First-principles data

When monoclinic F₈Ge₂Zr (space group C2/m) is calculated with LC-ωPBE, the theoretical largest spacing between adjacent energy levels near the Fermi level is 11.07 eV and the theoretical highest occupied to lowest unoccupied eigenvalue gap is 11.07 eV.

We ran r2SCAN meta-GGA on orthorhombic OS₃Sc₂Sr (space group Cmc2₁) and found that its density is 3.511 g/cm3, its ⟨dNN⟩ is 2.418 Å, its lattice parameter a is 3.633 Å, its length of lattice vector b is 11.74 Å, its c lattice constant is 12.85 Å and its mean separation ⟨d⟩ between oxygen and its 2 closest neighbors is 2.155 Å.

When the point defect Y_{Sc} in rhombohedral B₂LaO₆Sc (space group R-3) (1/4 substitution) is calculated with r2SCAN meta-GGA, the theoretical largest spacing between adjacent energy levels near the Fermi level is 5.153 eV and the theoretical highest occupied to lowest unoccupied eigenvalue gap is 5.153 eV.

We ran HSE06 hybrid DFT on the point defect Vac_{O}[0] (3-fold site) in rhombohedral Bi₂CaO₆Sn (space group R3) (simulation box of 40 atoms) and found that its theoretical largest spacing between adjacent energy levels near the Fermi level is 2.736 eV and its theoretical highest occupied to lowest unoccupied eigenvalue gap is 2.736 eV.

When a (10-10)-oriented surface of hexagonal AlAu₅ (space group P-62m) (4.3 Å slab) is calculated with r2SCAN meta-GGA, the theoretical VBM–CBM gap is 0.0 eV.

When the point defect Pb_{Ag} in tetragonal AgCo₂S₄ (space group I4₁/amd) (1/4 substitution) is calculated with PBEsol+DMFT, the maximum long-time d-shell magnetic moment in the paramagnetic phase is 0.057 μ_B and the largest unscreened (instantaneous) d-shell local moment is 1.298 μ_B.

We ran HSE06 hybrid DFT on hexagonal Ca₃Ge₂In₃Ni (space group P-62m) and found that its theoretical VBM–CBM gap is 0.0 eV.

We ran HISS on a (11-20)-oriented surface of rhombohedral SbSc₂Te (space group R-3m) (4.1 Å slab) and found that its theoretical VBM–CBM gap is 0.0 eV.

When Hf3Zr3NiBi2 (space group P31m) is calculated with r2SCAN meta-GGA, the lattice parameter a is 7.808 Å and the c lattice constant is 3.705 Å.

When a (11-20)-oriented surface of hexagonal MnSe (manganese(II) selenide) (space group P6₃/mmc) (5.6 Å slab) is calculated with PBEsol+DMFT (remark: not the ground state), the maximum long-time d-shell magnetic moment in the paramagnetic phase is 4.234 μ_B and the largest unscreened (instantaneous) d-shell local moment is 4.302 μ_B.

When the point defect Pd_{Al} (site 2 of 2) in D022 tantalum trialuminide (1/27 substitution) is calculated with SevenNet-0 (machine-learned potential), the ΔE_sub is -1.0 eV.

We ran optB88-vdW on the (11-20) surface of YPd2Sb (space group P63/mmc) (11.3 Å film) and found that its theoretical VBM–CBM gap is 0.0 eV.

We ran OFR2 on hexagonal Al₃IrNi₂Y₃ (space group P-62m) and found that its E_f is -0.7 eV per atom.

When cubic CuNi₄Se₈ (space group F-43m) is calculated with rev-vdW-DF2 (remark: doubtful: it includes the strain energy of another functional's geometry), the E_f is -0.3 eV per atom.

We ran HSE06 hybrid DFT on the point defect Alᵢ[0] in trigonal AlTe₂Zr₆ (space group P31m) (simulation box of 27 atoms) and found that its D(E) averaged from about 0.4 eV below to about 0.4 eV above EF is 0.507 states/eV per atom.

When tetragonal CaLa₅ (space group P4/mmm) is calculated with DFT (PBEsol), the D(E) averaged from about 0.2 eV below to about 0.2 eV above EF is 1.523 states/eV per atom, the isotropic shear modulus μ (Hill approximation) is 15.45 GPa, the polycrystalline Young's modulus (Hill) is 38.51 GPa, the c11 is 51.42 GPa, the c12 is 3.64 GPa and the c13 is 19.52 GPa.

We ran r2SCAN meta-GGA on the point defect Vac_{Se}[0] in hexagonal ScSe (scandium monoselenide) (space group P6₃/mmc) (simulation box of 36 atoms) and found that its D(E) averaged from about 0.4 eV below to about 0.4 eV above EF is 0.663 states/eV per atom.

When the point defect Zn_{Ga} (site 2 of 2) in orthorhombic As₂Ga₄InSb₃ (space group F222) (1/12 substitution) is calculated with DFT-LDA, the theoretical highest occupied to lowest unoccupied eigenvalue gap is 0.000 eV.

When a (10-10)-oriented surface of trigonal GaLiO₆Pb₂ (space group P-31m) (18.7 Å slab) is calculated with MACE-MPA-0 (machine-learned potential), the surface energy σ is 1.0 J/m^2.

When hexagonal NSnTi₂ (space group P6₃/mmc) is calculated with DFT (PBEsol), the D(E) averaged from about 0.2 eV below to about 0.2 eV above EF is 0.729 states/eV per atom, the isotropic shear modulus μ (Hill approximation) is 80.79 GPa, the polycrystalline Young's modulus (Hill) is 204.7 GPa, the c11 is 230.4 GPa, the c12 is 71.26 GPa and the c13 is 115.3 GPa.

When the point defect Vac_{Au}[0] (8-fold site) in orthorhombic Au₃PtSc₄ (space group Pmmm) (simulation box of 32 atoms) is calculated with HSE06 hybrid DFT, the D(E) averaged from about 0.4 eV below to about 0.4 eV above EF is 0.505 states/eV per atom.

When tetragonal AgAs₂BaCu (space group P4/nmm) is calculated with SevenNet-0 (machine-learned potential), the volume is 22 A^3/atom.

We ran HSE06 hybrid DFT on MgCdHf2Pt3 (space group Pm) and found that its theoretical VBM–CBM gap is 0.0 eV.

When Zn substituting for Cd in CdAs2 (space group I4122) (1 in 8) is calculated with revTPSS (remark: doubtful: it includes the strain energy of another functional's geometry), the ΔE_sub is 0.0 eV.